Relaxed structures from a DFT study of Al(CH3)3 adsorbed on Al/Co-terminated CoAl(110) precovered with 6.6 Cl per nm²

They can include metastable forms and reference structures, such as a clean host or a free molecule. Learned potentials proposed many of the starting structures, and made any amorphous part.

A slab (Al33C3Cl6Co32H9), relaxed in rev-vdW-DF2 with the first 32 atoms held:
83
Lattice="9.8332 0 0 -3.2777 9.2708 0 0 0 25" pbc="T T F"
Al 0 0 6
Co 2.458 0 6
Al 4.917 0 6
Co 7.375 0 6
Co -0.819 2.318 6
Al 1.639 2.318 6
Co 4.097 2.318 6
Al 6.555 2.318 6
Al -1.639 4.635 6
Co 0.819 4.635 6
Al 3.278 4.635 6
Co 5.736 4.635 6
Co -2.458 6.953 6
Al 0 6.953 6
Co 2.458 6.953 6
Al 4.917 6.953 6
Co 0.819 1.159 8.007
Al 3.278 1.159 8.007
Co 5.736 1.159 8.007
Al 8.194 1.159 8.007
Al 0 3.477 8.007
Co 2.458 3.477 8.007
Al 4.917 3.477 8.007
Co 7.375 3.477 8.007
Co -0.819 5.794 8.007
Al 1.639 5.794 8.007
Co 4.097 5.794 8.007
Al 6.555 5.794 8.007
Al -1.639 8.112 8.007
Co 0.819 8.112 8.007
Al 3.278 8.112 8.007
Co 5.736 8.112 8.007
Co -0.803 2.302 10.022
Al 1.647 2.312 10.031
Co 4.097 2.317 10.036
Al 6.571 2.312 10.03
Al -1.619 4.626 10.009
Co 0.829 4.636 10.004
Al 3.296 4.636 9.994
Co 5.756 4.627 10.017
Co -2.46 6.956 10.002
Al 0 6.954 9.966
Co 2.457 6.959 9.993
Al 4.919 6.951 9.972
Co -0.829 9.268 10.038
Al 1.626 9.269 10.018
Co 4.085 9.266 10.018
Al 6.545 9.264 10.041
Co 5.814 1.084 11.947
Co 2.59 3.454 11.918
Co -0.693 5.802 11.887
Co 4.235 5.776 11.884
Co 0.822 7.986 11.923
Co 5.734 7.968 11.949
Co 0.835 1.153 12.022
Co 7.528 3.416 11.96
Al 3.32 1.129 12.125
Al 8.232 1.095 12.126
Al 0.082 3.481 12.099
Al 5.002 3.456 12.117
Al 1.752 5.748 12.057
Al 6.674 5.729 12.074
Al -1.712 8.115 12.082
Al 3.22 8.099 12.077
Cl 4.497 7.122 13.792
Cl -0.349 7.202 13.783
Cl 4.799 1.495 13.968
Cl 1.85 4.305 13.958
Cl 6.795 4.287 13.971
Cl 1.353 0.982 14.211
H 7.919 0.572 14.534
H 8.052 2.099 15.449
H 6.832 7.196 15.434
C 8.09 1.002 15.544
H 7.215 0.695 16.143
Al 0.001 0.389 16.263
C 6.929 7.723 16.398
H -1.886 7.531 16.773
H 0.878 2.688 17.108
H 6.231 7.23 17.096
C 0.988 1.641 17.431
H 2.065 1.412 17.473
H 0.605 1.577 18.464

A slab (Al33C3Cl6Co32H9), relaxed in rev-vdW-DF2 with the first 32 atoms held:
83
Lattice="9.8332 0 0 -3.2777 9.2708 0 0 0 25" pbc="T T F"
Al 0 0 6
Co 2.458 0 6
Al 4.917 0 6
Co 7.375 0 6
Co -0.819 2.318 6
Al 1.639 2.318 6
Co 4.097 2.318 6
Al 6.555 2.318 6
Al -1.639 4.635 6
Co 0.819 4.635 6
Al 3.278 4.635 6
Co 5.736 4.635 6
Co -2.458 6.953 6
Al 0 6.953 6
Co 2.458 6.953 6
Al 4.917 6.953 6
Co 0.819 1.159 8.007
Al 3.278 1.159 8.007
Co 5.736 1.159 8.007
Al 8.194 1.159 8.007
Al 0 3.477 8.007
Co 2.458 3.477 8.007
Al 4.917 3.477 8.007
Co 7.375 3.477 8.007
Co -0.819 5.794 8.007
Al 1.639 5.794 8.007
Co 4.097 5.794 8.007
Al 6.555 5.794 8.007
Al -1.639 8.112 8.007
Co 0.819 8.112 8.007
Al 3.278 8.112 8.007
Co 5.736 8.112 8.007
Co 2.451 -0.001 10.032
Al 1.646 2.31 10.028
Co 4.096 2.308 10.038
Al 6.561 2.309 10.028
Co 9.014 2.307 10.033
Al -1.618 4.63 10.002
Co 0.835 4.634 10.005
Al 3.299 4.63 10
Co 5.752 4.631 10.01
Al 4.924 6.95 9.97
Co -2.452 6.955 9.998
Al 0.006 6.951 9.969
Co 2.465 6.955 9.994
Al 1.628 9.266 10.026
Co 4.09 9.268 10.024
Al 6.546 9.264 10.029
Co 2.597 3.429 11.93
Co 7.514 3.422 11.932
Co -0.677 5.787 11.893
Co 4.244 5.782 11.889
Co 0.86 7.953 11.922
Co 5.772 7.954 11.931
Co 0.89 1.079 11.969
Co 5.806 1.074 11.964
Al 8.223 1.104 12.141
Al 0.084 3.467 12.082
Al 5.002 3.458 12.104
Al 1.772 5.723 12.066
Al 6.691 5.721 12.069
Al -1.668 8.099 12.086
Al 3.248 8.097 12.075
Al 3.307 1.114 12.164
Cl -0.335 7.174 13.796
Cl 4.532 7.16 13.8
Cl 4.764 1.298 14.02
Cl -0.106 1.37 14.037
Cl 1.854 4.24 13.964
Cl 6.733 4.202 13.963
H 6.904 7.429 15.401
H 7.184 0 15.974
H 7.44 1.716 16.374
C -2.736 7.84 16.406
Al 9.681 0.408 16.607
C 7.726 0.687 16.646
H 2.046 1.781 16.645
H -1.652 7.771 16.588
H 0.667 2.849 17.005
H 6.599 7.157 17.116
C 1.078 1.841 17.171
H 7.331 0.507 17.661
H 1.303 1.759 18.249

A slab (Al33C3Cl6Co32H9), relaxed in rev-vdW-DF2 with the first 32 atoms held:
83
Lattice="9.8332 0 0 -3.2777 9.2708 0 0 0 25" pbc="T T F"
Al 0 0 6
Co 2.458 0 6
Al 4.917 0 6
Co 7.375 0 6
Co -0.819 2.318 6
Al 1.639 2.318 6
Co 4.097 2.318 6
Al 6.555 2.318 6
Al -1.639 4.635 6
Co 0.819 4.635 6
Al 3.278 4.635 6
Co 5.736 4.635 6
Co -2.458 6.953 6
Al 0 6.953 6
Co 2.458 6.953 6
Al 4.917 6.953 6
Co 0.819 1.159 8.007
Al 3.278 1.159 8.007
Co 5.736 1.159 8.007
Al 8.194 1.159 8.007
Al 0 3.477 8.007
Co 2.458 3.477 8.007
Al 4.917 3.477 8.007
Co 7.375 3.477 8.007
Co -0.819 5.794 8.007
Al 1.639 5.794 8.007
Co 4.097 5.794 8.007
Al 6.555 5.794 8.007
Al -1.639 8.112 8.007
Co 0.819 8.112 8.007
Al 3.278 8.112 8.007
Co 5.736 8.112 8.007
Co 2.439 0.008 10.017
Al 9.825 0.016 10.037
Al 1.616 2.31 10.034
Co 4.106 2.318 10.017
Al 6.556 2.32 10.015
Co 9.011 2.321 10.015
Al -1.638 4.64 10.028
Co 0.828 4.642 9.998
Al 3.274 4.627 9.987
Co 5.735 4.641 10.046
Al 4.927 6.946 9.988
Co -2.455 6.952 10.033
Al 0.004 6.976 10
Co 2.444 6.963 10.017
Al 1.628 9.259 9.982
Co 4.105 9.251 9.987
Co 5.666 1.119 11.882
Co 2.431 3.499 11.92
Co 4.122 5.738 11.867
Co -0.731 5.839 11.924
Co 5.674 8.089 11.941
Al 8.155 1.102 12.015
Al 3.203 1.208 12.02
Co 7.452 3.407 11.994
Al 0.026 3.54 12.049
Al 3.312 8.067 12.045
Al -1.72 8.185 12.019
Co 0.797 8.186 12.013
Al 1.671 5.797 12.075
Al 6.587 5.757 12.146
Co 0.732 1.208 12.182
Al 4.958 3.458 12.154
Cl -0.528 7.106 13.788
Cl 2.115 9.182 13.806
Cl 3.452 2.878 13.941
Cl 3.037 6.041 13.957
Cl 6.071 7.161 13.989
Cl 6.657 3.877 14.057
H 2.318 0.363 14.237
C 1.285 0.737 14.162
Al -0.428 2.064 14.367
H -2.598 9.213 14.625
H 1.411 1.577 14.898
H 1.087 4.204 14.889
H 4.681 9.236 15.111
C 0.138 3.764 15.224
H -0.645 4.532 15.164
C 8.165 0.985 15.458
H 7.209 1.508 15.602
H 0.254 3.504 16.293
H 8.653 0.906 16.446

A slab (Al33C3Cl6Co32H9), relaxed in rev-vdW-DF2 with the first 32 atoms held:
83
Lattice="9.8332 0 0 -3.2777 9.2708 0 0 0 25" pbc="T T F"
Al 0 0 6
Co 2.458 0 6
Al 4.917 0 6
Co 7.375 0 6
Co -0.819 2.318 6
Al 1.639 2.318 6
Co 4.097 2.318 6
Al 6.555 2.318 6
Al -1.639 4.635 6
Co 0.819 4.635 6
Al 3.278 4.635 6
Co 5.736 4.635 6
Co -2.458 6.953 6
Al 0 6.953 6
Co 2.458 6.953 6
Al 4.917 6.953 6
Co 0.819 1.159 8.007
Al 3.278 1.159 8.007
Co 5.736 1.159 8.007
Al 8.194 1.159 8.007
Al 0 3.477 8.007
Co 2.458 3.477 8.007
Al 4.917 3.477 8.007
Co 7.375 3.477 8.007
Co -0.819 5.794 8.007
Al 1.639 5.794 8.007
Co 4.097 5.794 8.007
Al 6.555 5.794 8.007
Al -1.639 8.112 8.007
Co 0.819 8.112 8.007
Al 3.278 8.112 8.007
Co 5.736 8.112 8.007
Co -0.803 2.302 10.022
Al 1.647 2.312 10.031
Co 4.097 2.317 10.036
Al 6.571 2.312 10.03
Al -1.619 4.626 10.009
Co 0.829 4.636 10.004
Al 3.296 4.636 9.994
Co 5.756 4.627 10.017
Co -2.46 6.956 10.002
Al 0 6.954 9.966
Co 2.457 6.959 9.993
Al 4.919 6.951 9.972
Co -0.829 9.268 10.038
Al 1.626 9.269 10.018
Co 4.085 9.266 10.018
Al 6.545 9.264 10.042
Co 5.814 1.084 11.947
Co 2.59 3.454 11.917
Co -0.694 5.802 11.887
Co 4.235 5.776 11.884
Co 0.821 7.986 11.923
Co 5.734 7.968 11.949
Co 0.835 1.153 12.023
Co 7.528 3.416 11.96
Al 3.321 1.129 12.126
Al 8.232 1.095 12.127
Al 0.082 3.481 12.099
Al 5.002 3.456 12.117
Al 1.752 5.748 12.056
Al 6.674 5.729 12.074
Al -1.712 8.115 12.082
Al 3.22 8.098 12.077
Cl 4.496 7.12 13.792
Cl -0.349 7.201 13.783
Cl 4.802 1.495 13.969
Cl 1.848 4.303 13.957
Cl 6.797 4.287 13.972
Cl 1.358 0.977 14.21
H 7.936 0.565 14.534
H 8.067 2.096 15.443
C 8.101 0.999 15.543
H 6.825 7.186 15.451
H 7.224 0.696 16.139
Al 0.011 0.387 16.267
C 6.936 7.72 16.409
H -1.874 7.528 16.773
H 0.891 2.687 17.102
H 6.246 7.234 17.12
C 0.997 1.641 17.432
H 2.073 1.411 17.48
H 0.609 1.584 18.463

A slab (Al33C3Cl6Co32H9), relaxed in rev-vdW-DF2 with the first 32 atoms held:
83
Lattice="9.8332 0 0 -3.2777 9.2708 0 0 0 25" pbc="T T F"
Al 0 0 6
Co 2.458 0 6
Al 4.917 0 6
Co 7.375 0 6
Co -0.819 2.318 6
Al 1.639 2.318 6
Co 4.097 2.318 6
Al 6.555 2.318 6
Al -1.639 4.635 6
Co 0.819 4.635 6
Al 3.278 4.635 6
Co 5.736 4.635 6
Co -2.458 6.953 6
Al 0 6.953 6
Co 2.458 6.953 6
Al 4.917 6.953 6
Co 0.819 1.159 8.007
Al 3.278 1.159 8.007
Co 5.736 1.159 8.007
Al 8.194 1.159 8.007
Al 0 3.477 8.007
Co 2.458 3.477 8.007
Al 4.917 3.477 8.007
Co 7.375 3.477 8.007
Co -0.819 5.794 8.007
Al 1.639 5.794 8.007
Co 4.097 5.794 8.007
Al 6.555 5.794 8.007
Al -1.639 8.112 8.007
Co 0.819 8.112 8.007
Al 3.278 8.112 8.007
Co 5.736 8.112 8.007
Co 2.453 0.003 10.044
Al 4.912 0.007 9.982
Co 7.369 0.003 9.982
Co -0.808 2.308 10.023
Co 4.084 2.327 10.041
Al 6.555 2.32 10.012
Al -1.632 4.623 10.009
Co 0.828 4.635 10.001
Al 3.288 4.636 9.995
Co 5.75 4.623 10.026
Al -0.003 6.945 9.982
Co 2.465 6.944 9.997
Al 4.926 6.955 9.955
Co 7.371 6.956 10.028
Al 0.005 0.011 10.063
Al 1.63 2.311 10.079
Co 5.743 1.115 11.907
Co -0.759 5.779 11.902
Co 4.153 5.854 11.852
Co 5.645 8.047 11.926
Co 0.754 8.137 11.85
Co 7.471 3.39 11.959
Co 2.507 3.573 11.985
Al 3.215 8.123 12.041
Al 8.167 1.08 12.05
Al 3.23 1.195 12.116
Al 0.051 3.506 12.067
Al 4.938 3.496 12.145
Al 6.617 5.74 12.078
Al 1.666 5.815 12.089
Al -1.702 8.132 12.103
Co 0.765 1.173 12.235
Cl 5.119 6.825 13.789
Cl 4.73 1.213 13.947
Cl 6.529 3.91 13.95
Cl -1.415 6.646 13.942
Cl 1.746 7.341 13.915
Cl 3.049 3.94 14.104
C 1.363 0.767 14.217
H 2.268 0.145 14.3
Al -0.435 1.978 14.398
H 0.651 0.158 14.817
H 1.686 1.666 14.791
H 0.445 4.49 14.843
H 4.546 9.16 14.969
C 8.056 0.889 15.358
C -0.049 3.661 15.363
H 7.115 1.448 15.457
H -1.014 4.027 15.748
H 0.582 3.405 16.232
H 8.464 0.761 16.378

A slab (Al33C3Cl6Co32H9), relaxed in rev-vdW-DF2 with the first 32 atoms held:
83
Lattice="9.8332 0 0 -3.2777 9.2708 0 0 0 25" pbc="T T F"
Al 0 0 6
Co 2.458 0 6
Al 4.917 0 6
Co 7.375 0 6
Co -0.819 2.318 6
Al 1.639 2.318 6
Co 4.097 2.318 6
Al 6.555 2.318 6
Al -1.639 4.635 6
Co 0.819 4.635 6
Al 3.278 4.635 6
Co 5.736 4.635 6
Co -2.458 6.953 6
Al 0 6.953 6
Co 2.458 6.953 6
Al 4.917 6.953 6
Co 0.819 1.159 8.007
Al 3.278 1.159 8.007
Co 5.736 1.159 8.007
Al 8.194 1.159 8.007
Al 0 3.477 8.007
Co 2.458 3.477 8.007
Al 4.917 3.477 8.007
Co 7.375 3.477 8.007
Co -0.819 5.794 8.007
Al 1.639 5.794 8.007
Co 4.097 5.794 8.007
Al 6.555 5.794 8.007
Al -1.639 8.112 8.007
Co 0.819 8.112 8.007
Al 3.278 8.112 8.007
Co 5.736 8.112 8.007
Al 1.644 2.312 10.027
Co 4.096 2.307 10.034
Al 6.561 2.307 10.028
Co 9.012 2.309 10.038
Al -1.616 4.628 10.001
Co 0.834 4.632 10.011
Al 3.298 4.632 10.002
Co 5.751 4.63 10.002
Al 0.007 6.949 9.973
Co -2.449 6.958 9.991
Co 2.466 6.954 9.998
Al 4.924 6.951 9.97
Co -0.825 9.27 10.029
Al 1.629 9.263 10.028
Co 4.091 9.269 10.029
Al 6.545 9.265 10.026
Co 2.595 3.433 11.929
Co 7.501 3.424 11.933
Co -0.68 5.782 11.9
Co 4.249 5.786 11.894
Co 0.86 7.951 11.928
Co 5.776 7.957 11.93
Co 0.894 1.078 11.957
Co 5.805 1.07 11.965
Al 6.693 5.728 12.033
Al 0.076 3.457 12.106
Al 4.994 3.457 12.087
Al 1.77 5.723 12.073
Al -1.665 8.1 12.082
Al 3.254 8.095 12.084
Al 3.303 1.117 12.157
Al 8.227 1.11 12.158
Cl -0.364 7.167 13.808
Cl 4.563 7.173 13.812
Cl 4.734 1.257 14.016
Cl -0.104 1.382 14.006
Cl 6.688 4.134 13.976
Cl 1.885 4.248 13.969
H 7.225 1.165 15.602
H -0.323 4.193 16.063
H 4.514 3.827 16.492
H -1.267 5.65 16.466
C 7.226 1.548 16.636
Al 7.086 3.517 16.684
C -1.098 4.595 16.737
H 5.295 5.413 16.714
C 5.33 4.354 17.016
H 8.161 1.192 17.1
H 6.384 1.06 17.152
H -0.661 4.591 17.751
H 5.085 4.321 18.092
